{"compound": "m-hafnium dioxide", "system": "hafnium-site lanthanum (LaHf), charge +2, spin 3/2, about C1 symmetry, nucleus: Hf with 7 O at 2.00 to 2.31 Å, 7.45 Å from the atom with the most spin", "method": "DD-PBE0 on HSE06 geometries", "remark": "a lower, rearranged state exists; the isotropic part lacks core polarization", "isotropic ¹⁷⁷Hf hyperfine coupling a [MHz]": -7.65, "axial ¹⁷⁷Hf hyperfine coupling b (A∥ = a + 2b) [MHz]": 0.40}
{"compound": "ordered Hf0.5Zr0.5O2", "space_group": "No. 7", "system": "strontium–titanium complex (SrHf–TiHf), polar orthorhombic phase, Hf and Zr in alternate (001) planes, charge -1, spin 1/2, about C1 symmetry, nucleus: Hf with 7 O at 2.03 to 2.27 Å, 2.08 Å from the atom with the most spin", "method": "HSE06", "remark": "this charge is never the stable one; the isotropic part lacks core polarization", "isotropic ¹⁷⁷Hf hyperfine coupling a [MHz]": -25.5, "axial ¹⁷⁷Hf hyperfine coupling b (A∥ = a + 2b) [MHz]": 0.71}